Simulation summary

We ran ωB97M-V/SMD//B3LYP-D4 with 12 explicit outer waters plus a DLPNO-CCSD(T) correction found without them on the aqueous equilibrium [Hg(C2H7NO)(H2O)3]²⁺ ⇌ [Hg(C2H7NO)(OH)]⁺ + 2 H2O + H⁺ (ligand, in any protonation state: ethanolamine) (remark: the same calculation in ωB97M-V/SMD missed its lab check; the method's mean absolute error on like measurements is 1.9 log units) and found that its pKa (25 °C) is -0.7.
When an O atom (of a hydroxyl; neighbours Ga at 1.90 Å (which has 4 O), Zn at 2.00 Å (5 O); H at 1.000 Å; 1.0 Å from the defect) at interstitial H (charge +1; as a hydroxyl; nearest metals Ga at 2.2 Å, Ga at 2.4 Å, Zn at 2.5 Å, In at 3.0 Å and In at 3.0 Å) in amorphous In-Ga-Zn oxide (In:Ga:Zn = 3:2:1) is calculated with r2SCAN (remark: such values missed their lab check; a learned potential made the glass), the NQCC C_Q for ¹⁷O is 5.89 MHz and the EFG asymmetry parameter η is 0.49.